DFT results

Q: What does HSE06 (partly with r2SCAN force constants) + T-matrix and Boltzmann transport give for Mo on C's site in 3C-SiC (space group F-43m) (charge +2, Mo relaxed off the site, no free-carrier scattering) (remark: the same calculation in r2SCAN missed its lab check on dopants that give free carriers; the defect's scattering is probably a little low; may not be converged in the phonon mesh; from a small supercell, whose images affect the defect strongly)?
A: The threshold defect concentration (lowering the lattice thermal conductivity at 300 K by 10%) is 1.4e+18 cm⁻³ and the threshold defect concentration (lowering the lattice thermal conductivity at 300 K by 50%) is 2.6e+19 cm⁻³.